{"compound": "cobalt(II) selenide (CoSe)", "system": "sheet", "method": "HSE06 hybrid DFT", "computed band-gap energy [eV]": 0.0}